First-principles data

r2SCAN meta-GGA predicts that Cs$_{3}$RbCd$_{2}$H$_{8}$ (P$\bar{3}$m1, trigonal) has an energy above hull of 23 meV/atom, a cohesive energy of 1.92 eV/atom and a density of 3.61 g/cm³.